Simulation summary

Task: estimate the r²SCAN result for the (11-20) surface plane of ordered HfSb0.5As0.25P0.25 (No. 164) (5.7 Å film).
Answer: WF 4.11 eV

Task: estimate the HSE result for the (101) surface plane of MnAl (No. 123) (8.5 Å film) (remark: doubtful).
Answer: WF 4.68 eV